First-principles data

Within PBEsol on rescaled r2SCAN geometries, S trapped at a vacancy of Si in WSi2 [I4/mmm] (remark: not checked against measurements) is found to have a log10 of the vacancies per host atom needed to trap half of the S (100 °C) of -94.3, a log10 of the vacancies per host atom needed to trap half of the S (400 °C) of -52.5 and a log10 of the vacancies per host atom needed to trap half of the S (800 °C) of -33.1.
S bound to the Ta vacancy in TaSi2 [P6222] was studied in RPBE on rescaled r2SCAN geometries (remark: not checked against measurements), where its log10 of the vacancies per host atom needed to trap half of the S (100 °C) equals -50.8, its log10 of the vacancies per host atom needed to trap half of the S (400 °C) equals -28.4 and its log10 of the vacancies per host atom needed to trap half of the S (800 °C) equals -18.0.
S bound to the Ta vacancy in TaC [Fm-3m] was studied in RPBE on rescaled r2SCAN geometries (remark: not checked against measurements; the small cell strains the interstitial, raising its energy), where its log10 of the vacancies per host atom needed to trap half of the S (100 °C) equals -58.4, its log10 of the vacancies per host atom needed to trap half of the S (400 °C) equals -32.6 and its log10 of the vacancies per host atom needed to trap half of the S (800 °C) equals -20.7.